DFT results

Zr2Ta2C3 [C2/m] by r2SCAN → crystal density 10.09 g/cm³, E_compound − E_competing phases 7 meV per atom, DOS(EF) 0.29 per eV per atom
TiAlGe [Cmcm] by r2SCAN → crystal density 5.20 g/cm³, E_compound − E_competing phases 46 meV per atom, cohesive energy 4.50 eV/atom, DOS(EF) 0.39 per eV per atom
Ca3GeN [Pm-3m] by PBEsol → crystal density 3.20 g/cm³, E_compound − E_competing phases 5 meV per atom, DOS(EF) 0.86 per eV per atom
AgHg2GaTe4 [I-42m] by r2SCAN+rVV10 → crystal density 6.98 g/cm³, E_compound − E_competing phases 3 meV per atom, cohesive energy 2.44 eV/atom
KGaSb4 [Pnma] by r2SCAN → crystal density 4.92 g/cm³, E_compound − E_competing phases -45 meV per atom, cohesive energy 2.63 eV/atom
Fe5Pd7 [P4/mmm] by r2SCAN → crystal density 10.17 g/cm³, E_compound − E_competing phases 10 meV per atom, cohesive energy 4.47 eV/atom, DOS(EF) 0.62 per eV per atom
Li2AuSn [F-43m] by r2SCAN → crystal density 8.05 g/cm³, E_compound − E_competing phases -56 meV per atom, cohesive energy 3.01 eV/atom, DOS(EF) 0.24 per eV per atom
ErIrGe2 [Immm] by r2SCAN → crystal density 11.26 g/cm³, E_compound − E_competing phases -19 meV per atom, DOS(EF) 0.29 per eV per atom
HfW7 [P4/mmm] by r2SCAN → crystal density 18.60 g/cm³, E_compound − E_competing phases 67 meV per atom, cohesive energy 7.76 eV/atom, DOS(EF) 0.37 per eV per atom
Cd2Ge2AsP3 [C2] by r2SCAN → crystal density 4.83 g/cm³, E_compound − E_competing phases 3 meV per atom, cohesive energy 3.03 eV/atom
AgInTeSe [I212121] by r2SCAN+rVV10 → crystal density 5.86 g/cm³, E_compound − E_competing phases 11 meV per atom, cohesive energy 3.16 eV/atom
AuCu3-type YPd3 by r2SCAN → crystal density 9.87 g/cm³, E_compound − E_competing phases -109 meV per atom, cohesive energy 4.99 eV/atom, DOS(EF) 0.31 per eV per atom